Simulation summary

compound; symmetry; case; functional; remark; result
cubic In2O3; -; N_O, charge state +3, 2 unpaired electrons, off-center N, free-carrier scattering neglected; r2SCAN + T-matrix and Boltzmann transport; "this method missed its lab check on dopants that give free carriers; the defect's scattering is probably a little low; leaves out scattering by the defect's spin or reorientation; rough, as an atom is too loosely held to be harmonic"; "defect density threshold for 10% suppression of κph at T = 300 K 1.2e+19 cm⁻³; defect density threshold for 50% suppression of κph at T = 300 K 2.1e+20 cm⁻³"
W; -; Co_W; RPBE; -; "site-projected magnetic moment at the solute, μ_solute 1.7 Bohr magnetons; change in total magnetic moment due to the defect 2.3 Bohr magnetons"
Mg at the Σ7 (21-30)[0001] symmetric tilt grain boundary in hcp Ru; -; substituting for Ru, 3.28 solute atoms per nm²; LAK + Landauer transport; "the same calculation in r2SCAN missed its lab check on pure metals' clean boundaries; may not be converged"; "increase in resistance-area product over the clean boundary 0.285 fΩ m²; specific resistance 0.863 fΩ m²; electron reflection coefficient R (mean) 55.9 %; G/A (Landauer) 0.6470 ×10¹⁵ S/m²"
monoclinic ZrO2; P21/c; Re on Zr's site, net spin 1 μB at charge -2 and 0 μB at charge -3; HISS; "one charge is never the lowest (negative U); the spin is unsure; one vibration describes it poorly; the host also self-traps holes; such values missed their lab check"; free-to-bound emission linewidth at 0 K (hole capture in charge state -3) 0.40 eV
reactant adduct in the vapor-phase protolysis step SiHCl3 + N2H4 → SiHCl2NHNH2 + HCl; -; multiplicity = 1; PW6B95-D3(BJ)//ωB97X-D3(BJ); not checked against measurements; H(298 K) − ΣH(free reactants, 298 K) -27.2 kJ/mol
wurtzite-structure AlN with 8.33% of its cation sites occupied by Sc; -; (0001) film, -3% biaxial strain, one Al44Sc4N48 SQS; r2SCAN+rVV10; -; "CN_eff(Al) 4.0; average bond length of Al 1.867 Å; CN_eff(Sc) 4.0; average bond length of Sc 2.025 Å; CN_eff(N) 3.9; average bond length of N 1.875 Å"
formation of a rearranged MoHF4⁺ ion via e⁻ + MoH2F4 → MoHF4⁺ + H + 2e⁻ in the gas phase; -; -; CCSD(T)//ωB97X-D3(BJ); "not checked against measurements; lacks the spin-orbit correction"; thermochemical onset at 0 K 10.95 eV
the gas-phase reaction Sc(Me-amd)Cp2 → Sc(CH3)Cp2 + CH3NCNCH3; -; Me-amd: N,N'-dimethylacetamidinate; r2SCAN-D4//PBE0-D3(BJ); "the same calculation in ωB97M-V missed its lab check on main-group barriers; the saddle lies below the separated products; a bond opens before this saddle, over an unknown barrier"; ΔH‡_298 (single step) 226.7 kJ/mol
F substituting for one Ti atom at a depth of 4.0 Å in Al-terminated Al3Ti(110); -; optimized geometry has F off its nominal site; r2SCAN+rVV10 on rescaled rev-vdW-DF2 geometries; the same calculation in rev-vdW-DF2 missed its lab check on pure metals; substitutional formation energy E_f (μ_F from gaseous HF minus 1/2 H2, μ_Ti from bulk solid Ti) 1.86 eV
one Cs atom on defect-free freestanding single-layer 1H-WSe2; -; -; r2SCAN+rVV10; not checked against measurements; energy barrier for passing through the monolayer from the landing site 11.62 eV
unsaturated bond on a Ga atom bonded to three N atoms, close to the interface of SiO2 on the polar faces of GaN; -; 0.7 Å into the GaN from interface 1, the Ga face, (0001), of GaN against SiO2, total charge 0, reaction: Ga• + H2O → Ga-OH + H; RPBE; "one path at one site in one model; the released atom ends up bonded, not free; more than one step, with one saddle converged; not checked against measurements"; forward activation energy 1.59 eV
rock-salt TaC; Fm-3m; vacancy of Ta; DFT-PBEsol; not checked against measurements; "hydrostatic strain-induced shift in formation energy at ΔV/V = -1.5% -97 meV; hydrostatic strain-induced shift in formation energy at ΔV/V = +1.5% 81 meV; formation energy shift under -2% in-plane biaxial strain on (001) -312 meV; formation energy shift under +2% in-plane biaxial strain on (001) 114 meV; formation energy change ΔE_form (uniaxial stress ∥ [100], -1% strain) -55 meV; formation energy change ΔE_form (uniaxial stress ∥ [100], +1% strain) 29 meV"
HfI4 on amorphous SiO2 bearing 4.1 nm⁻² F; -; molecular adsorbate, areal density 0.69 nm⁻²; ωB97M-V//r2SCAN+rVV10; "not checked against measurements; one small patch, and a learned potential made the glass; the surface is metastable, as it has a lower form"; adsorption energy, defined as E(adsorbate/surface) − E(surface) − E(free adsorbate) -0.64 eV
gas-phase CoF(NH2) fragmentation yielding CoF and NH2; -; -; CCSD(T)//ωB97X-D3(BJ); "not checked against measurements; a ground state's spin is unsure"; bond dissociation energy D_0 3.71 eV
Ir(CH2CHCH2)(CO)3 on Al/Ir-terminated IrAl(110); -; -; detailed balance with unit sticking on optB88-vdW//rev-vdW-DF2; "the same calculation in rev-vdW-DF2 missed its lab check on binding energies; some starts fell apart, so it may be short-lived"; "log10 of the rate constant for desorption in s⁻¹ at 200 °C -16.7; log10 of the rate constant for desorption in s⁻¹ at 300 °C -10.3; log10 of the rate constant for desorption in s⁻¹ at 400 °C -5.9"
a shorted capacitor of polar (Pca21) HfO2 (111) between Mo-ended MoN(0001) electrodes; -; 6 cation planes thick, NiAs-type MoN strained to fit the film, abrupt single-domain model, polarization counted from cubic fluorite, at the interface that the polarization points away from; r2SCAN+rVV10; "not checked against measurements; the electrode is strained by up to 5.9%"; "height of the first electrode layer above the film's outermost cations 2.86 Å; buckling of the interfacial electrode plane 0.23 Å; Bader charge per unit area of the electrode half nearer the interface 2.09 e/nm²; average Bader charge of the film's outermost O atoms -1.28 e; signed distance from the film's outermost cation plane to its outermost oxygen atom (outward positive) 1.16 Å"
acid dissociation [Hf(HPO4)(OH)2(H2O)3] ⇌ [Hf(HPO4)(OH)3(H2O)2]⁻ + H⁺ in water; -; ligand, in any protonation state: phosphate; r2SCAN-D4/SMD//B3LYP-D4 with no outer waters and a literature proton hydration energy; "the same calculation in ωB97M-V/SMD missed its lab check; the method's mean absolute error on like measurements is 4.0 log units"; acid dissociation exponent at 25 °C 2.3
CH4 over Ir(111) partly covered by a (2×2) O adlayer of one-quarter monolayer in fcc threefold hollows; -; molecular adsorbate, areal density 0.98 nm⁻²; r2SCAN+rVV10; -; "adsorption-induced deformation energy of the surface 0.01 eV; adsorbate deformation energy 0.02 eV; E_int between the deformed adsorbate and surface -0.31 eV; nonlocal dispersion contribution to the adsorption energy -0.18 eV; adsorption ΔZPE 0.01 eV; maximum harmonic frequency of the adsorbate 3170 1/cm"
zinc-blende GaP; F-43m; O on P's site, net spin 0 μB at charge +1 and 1 μB at charge 0; DFT-r2SCAN; "this level is far from its measurements; such values missed their lab check"; "reorganisation energy λ for q = +1, starting at the q = 0 equilibrium geometry 0.38 eV; mean number of phonons emitted (Huang–Rhys factor) on relaxing in charge state +1 from the charge 0 geometry 23; effective phonon energy at charge +1, +1/0 configuration coordinate 16 meV; reorganisation energy λ for q = 0, starting at the q = +1 equilibrium geometry 0.27 eV; mean number of phonons emitted (Huang–Rhys factor) on relaxing in charge state 0 from the charge +1 geometry 17; effective phonon energy at charge 0, +1/0 configuration coordinate 15 meV"
pristine α-MoO3(010); -; ligand transfer O* + BBr3 → O-BBr2* + Br*, which hands Br to a top Mo atom (originally bonded to 6 O), 1.29 nm² surface cell; transition-state theory on RPBE//r2SCAN+rVV10; "not checked against measurements; a higher saddle may lie on the way; the saddle covers only a later part of the step; the slab may be too thin"; "log10 of the pseudo-first-order rate constant in s⁻¹ per free site, from the gas at 1 Torr and 150 °C -18.1; log10 of the pseudo-first-order rate constant in s⁻¹ per free site, from the gas at 1 Torr and 250 °C -14.6; log10 of the pseudo-first-order rate constant in s⁻¹ per free site, from the gas at 1 Torr and 350 °C -12.2"
Mo; Im-3m; substrate-free layer, 2.28 nm thick, parallel to the (111) plane, d = 25 ML, current parallel to [1-21], T = 300 K; DFT-r2SCAN; not checked against measurements; "width-normalised ballistic conductance for a chemical potential shift of -0.2 eV 16.2 G₀/nm; width-normalised ballistic conductance for a chemical potential shift of -0.1 eV 13.8 G₀/nm; width-normalised ballistic conductance for a chemical potential shift of +0.1 eV 13.9 G₀/nm; width-normalised ballistic conductance for a chemical potential shift of +0.2 eV 16.6 G₀/nm"
atomic Al adsorbed on Al-terminated θ-CuAl2(001) precovered with 2.7 dmap per nm²; -; 1.83 nm² cell, dmap: 1-dimethylamino-2-propoxide; optB88-vdW//rev-vdW-DF2; "the same calculation in rev-vdW-DF2 missed its lab check on clean surfaces; the surface itself rearranges; the search may have missed a lower arrangement of the layer; the clean surface's cell may differ in width"; ΔE_ads relative to the clean surface (positive = weaker adsorption) 0.27 eV
gaseous GeF(NH2)3; -; name: triaminofluorogermane; binary-encounter-Bethe (BEB) theory on Hartree-Fock orbitals with an ωB97M-V threshold; not checked against measurements; "total electron ionization cross section at 12 eV 0.519 Å²; total electron ionization cross section at 15 eV 1.45 Å²; total electron ionization cross section at 20 eV 3.47 Å²; total electron ionization cross section at 30 eV 7.01 Å²; total electron ionization cross section at 50 eV 10.3 Å²; total electron ionization cross section at 70 eV 11.2 Å²"
amorphous Si3N4 surface with 4.3 NH2 nm⁻² and 4.3 NH nm⁻²; -; "reaction N-H* + HfCp2Cl2 → N-Hf(C5H5)2Cl* + HCl (HfCp2Cl2 = dichlorobis(cyclopentadienyl)hafnium) at a full inhibitor layer of acetic acid (bound by AcOH + NH2* → C2H3O2* + NH3; 4.3 per nm²), 1.16 nm² supercell"; ωB97M-V//r2SCAN+rVV10; "not checked against measurements; its edge-sharing tetrahedra may be unusually reactive; one patch of a glass that a learned potential made; the slab has a lower form"; ΔE, separated reactants → separated products 1.80 eV